Computed values

Within HSE06, MnCuNi2Al4 (space group P4/mmm, tetragonal) (remark: doubtful: it includes the strain energy of another functional's geometry) is found to have a formation energy of -0.42 eV/atom.

ScInPbCl6 (space group P312, trigonal) (constrained to the ScInPbBr6 lattice) was studied in PBEsol, where its average nearest-neighbor distance equals 2.655 Å and its average nearest-neighbor distance at the 3-coordinate Cl site equals 2.933 Å.

Ca2Au3Ga (space group R-3m) was studied in HSE06, where its calculated energy band gap equals 0.00 eV.

AgMnInTe3 (space group Cm, monoclinic) (collinear up-up-down state) was studied in r²SCAN, where its calculated energy band gap equals 0.76 eV.

Within PBEsol+DMFT, Hf2CrPt (space group P4/mmm, tetragonal) is found to have a largest local d moment surviving at long times in the paramagnet of 0.631 Bohr magnetons, a largest equal-time local magnetic moment of any d shell of 2.003 Bohr magnetons and an effective mass enhancement of 1.383.

MoCuO4 (space group Cmmm, orthorhombic) was studied in r²SCAN (remark: doubtful: two programs disagree under PBEsol), where its lattice constant b equals 7.230 Å.

C10H6Te2 (space group P-1) (-3.6% biaxial strain in the (001) plane) was studied in r2SCAN+D4+SOC, where its hole conductivity effective mass (directional harmonic mean) equals 1.597 m₀.

Fe2Pt2Ni5 (space group C2/m, monoclinic) was studied in PBEsol, where its cell parameter a equals 13.11 Å, its lattice constant b equals 2.598 Å, its c equals 6.817 Å, its crystal density equals 12.42 g/cm³, its average nearest-neighbor distance equals 2.459 Å and its β (conventional cell) equals 113.6 deg.